Computed values

Co3Pt2Al, (110) film, approximately 8 Å in thickness, {110}-oriented in the parent tetragonal frame, manganese in place of the outermost aluminum; SOGGA; total magnetic moment per atom: 1.14 Bohr magnetons per atom